Simulation summary

vdW-DF-cx run on Al6CoLa (P4/mmm, No. 123), at the lattice parameters of LaCoGa6 finished: density of states within about 0.2 eV of the Fermi level = 0.410 states/eV per atom
HSE run on CuCs2H4 (I4/mmm, No. 139) (remark: doubtful: it includes the strain energy of another functional's geometry) finished: formation energy = -0.02 eV/atom